The V_O-V_O associate in monoclinic hafnium dioxide (first O site 4-coordinate by Hf, mean 2.20 Å, second O site 4-coordinate by Hf, mean 2.20 Å, spin-only moments 0 μB (charge -2) and 1 μB (charge -3)) was studied in HSE06 (remark: the spin is unsure; such energies were too low in their lab check), where its vertical photoionization energy (electron release from charge -3) equals 0.64 eV.
The point defect C_O in baddeleyite (zirconium oxide) (O site, CN = 4 (Zr), d_avg = 2.21 Å, M = 0 μB (q = 0), 1 μB (q = -1), metastable at q = 0) was studied in HSE06 (remark: one charge is never the lowest (negative U); a lower electronic state was found; such energies were too low in their lab check), where its vertical photoionization energy (electron release from charge -1) equals 4.43 eV.
Within r2SCAN, N on O's site in anatase TiO2 in I41/amd (net spin 1 μB at charge +6 and 0 μB at charge +5, in a metastable form at charge +5) (remark: it has rearranged away from the named sites; one charge is never the lowest (negative U); an unsure charge correction; the host also self-traps holes; such energies were too low in their lab check) is found to have a vertical photoionization energy (hole release from charge +6) of 2.48 eV.
The Ge_Si-Nᵢ associate in diamond cubic silicon in Fd3̄m, No. 227 (total magnetization (μB): 1 for q = 0, 0 for q = -1, metastable minimum for q = -1) was studied in HSE06 (remark: such energies were too low in their lab check), where its vertical photoionization energy (electron release from charge -1) equals 0.34 eV and its vertical emission energy if radiative (hole capture at charge -1) equals 0.80 eV.
Within DD-r²SCAN, the point defect Pd_Sn in rutile stannic oxide (net spin moment: 0 μB for charge 0, 1 μB for charge -1) (remark: such values missed their lab check) is found to have a vertical photoionization energy (electron release from charge -1) of 1.95 eV and a vertical emission energy if radiative (hole capture at charge -1) of 2.04 eV.
Within r2SCAN, interstitial Ta in alpha-Al2O3 in R-3c (net spin 2 μB at charge -1 and 1 μB at charge -2, in a metastable form at charge -2) (remark: one charge is never the lowest (negative U); the spin is unsure; such energies were too low in their lab check) is found to have a vertical photoionization energy (electron release from charge -2) of 1.95 eV and a vertical emission energy if radiative (hole capture at charge -2) of 5.20 eV.
Within HSE06, the Hf_In-V_O associate in bixbyite indium sesquioxide in Ia3̄, No. 206 (6-fold O-coordinated In site, mean distance 2.19 Å, total magnetic moment 1 μB for q = +2 and 0 μB for q = +1) (remark: the pair isn't bound at some charges; such energies were too low in their lab check) is found to have a vertical photoionization energy (electron release from charge +1) of 1.02 eV.
Within HSE06, the point defect V_C in β-silicon carbide (net spin moment: 1 μB for charge +1, 0 μB for charge 0) (remark: such energies were too low in their lab check) is found to have a vertical photoionization energy (electron release from charge 0) of 1.12 eV and a vertical emission energy if radiative (hole capture at charge 0) of 1.11 eV.
Within r2SCAN, the point defect Rh_Hf in ordered Hf₀.₅Zr₀.₅O₂ in Pc, No. 7 (total magnetization (μB): 0 for q = -3, 1 for q = -4, metastable minimum for q = -3) (remark: it has rearranged away from the named sites; one charge is never the lowest (negative U); such energies were too low in their lab check) is found to have a vertical photoionization energy (electron release from charge -4) of 2.04 eV.